MnNi5Sb (space group P4/mmm) by r²SCAN -> near-Fermi-level density of states (DOS, window half-width ≈ 0.4 eV) 0.614 states/eV per atom, spin polarization ratio near the Fermi energy -10.65 %, maximum atom-resolved spin moment 3.682 μ_B
orthorhombic AlWO4 (space group Cmmm, no. 65) by MS2 -> near-Fermi-level density of states (DOS, window half-width ≈ 0.4 eV) 0.190 states/eV per atom
monoclinic Hg2CuRh3Mg15 (space group C2/m, no. 12) by HSE -> near-Fermi-level density of states (DOS, window half-width ≈ 0.4 eV) 0.377 states/eV per atom, E_mix (ref. Mg5RhCu and Mg5RhHg, both P4/mmm) 4.749 meV per atom
tetragonal Ti6C2O (space group P42/mnm, no. 136) by r²SCAN -> near-Fermi-level density of states (DOS, window half-width ≈ 0.4 eV) 0.524 states/eV per atom
tetragonal Rh2HfLa (space group P4/mmm, no. 123), neutral point defect La(Hf), periodic cell with 32 atoms by HSE -> near-Fermi-level density of states (DOS, window half-width ≈ 0.4 eV) 0.626 states/eV per atom
hexagonal Al2Pt3Ca (space group P6/mmm, no. 191) by HSEsol -> near-Fermi-level density of states (DOS, window half-width ≈ 0.4 eV) 0.238 states/eV per atom
monoclinic Al5Nb (space group C2/c, no. 15) by r²SCAN (remark: doubtful: the average over energy may be far from the value at the Fermi level itself, and can even change the other way) -> near-Fermi-level density of states (DOS, window half-width ≈ 0.4 eV) 0.288 states/eV per atom
triclinic Mo3NbSe6Te2 (space group P1, no. 1), point defect Bi(Te) (next to 1 Mo and 2 Nb), substituted fraction x = 1/4 by r2SCAN+D3(BJ) (remark: doubtful: the average over energy may be far from the value at the Fermi level itself, and can even change the other way) -> near-Fermi-level density of states (DOS, window half-width ≈ 0.4 eV) 0.211 states/eV per atom